Computed values

| compound | system | method | remark | quadrupole coupling C_Q of ¹⁷O [MHz] |
|---|---|---|---|---|
| InGaZnO4 in the amorphous phase | O atom (bonded to 4 In; 2.46 Å from the defect) at an O vacancy holding one H (charge +1; as H on metal; the missing O was bonded to 3 In and 1 Zn; nearest metals Zn at 2.1 Å, In at 2.1 Å, In at 2.6 Å, In at 2.8 Å and Ga at 3.0 Å) | LAK on r2SCAN geometries | such values missed their lab check; a learned potential made the glass; the structure isn't a minimum in HSE06 | -2.67 |